formula; case; theory; remark; result
SiH3F* dissociation to SiH3* + F* over Si-terminated HfSi(210) (lattice constants b < c < a); -; harmonic transition-state theory on r2SCAN+rVV10//rev-vdW-DF2; the same calculation in rev-vdW-DF2 missed its lab check on barriers; "log10 k_f(200 °C) in s⁻¹ 6.6; log10 k_f(300 °C) in s⁻¹ 7.7; log10 k_f(400 °C) in s⁻¹ 8.5; 300 °C reverse rate constant per site at unit coverages, log10(k/s⁻¹) 5.0; log10 of the reactive sticking probability at 300 °C 0.0"
tetragonal (P42/nmc) Hf0.5Zr0.5O2 with Al on 6.25% of the cation sites and H on 3.12% of the anion sites; stress-free, one quasi-random Hf15Zr15Al2O62H2 cell; DFT-HSE06; "not checked against measurements; the tetragonal cell is distorted, and is tetragonal only on average; the cell is held, and may deform if free"; mean optical dielectric constant 4.47
hydrogenated amorphous silicon (a-Si:H) containing 10% hydrogen (H12Si108 supercell); reaction Si-Si + HBr → Si-Br + H-Si of one molecule with one Si-Si bond, one bond picked for low E_TS, r = 2.43 Å, attacked Si coordination: 4 Si, leaving Si coordination: 4 Si at 94°/104°/126° to the bond; r2SCAN+rVV10; "a learned potential made the glass; other bonds change too; some cells of the glass have a lower form"; ΔZPE of reaction (vs. free molecule + bare glass) 0.03 eV
non-crystalline In–Ga–Zn oxide with [In]:[Ga]:[Zn] = 2:1:3; "O atom (bonded to 1 In and 3 Zn; 2.63 Å from the defect) at an O vacancy holding two H (charge 0; as two H on metals; the missing O was bonded to 3 In and 1 Zn; nearest metals In at 2.0 Å, In at 2.1 Å, Zn at 2.5 Å, In at 2.6 Å and Zn at 3.2 Å)"; LAK on r2SCAN geometries; "such values missed their lab check; a learned potential made the glass"; C_Q(¹⁷O) 2.12 MHz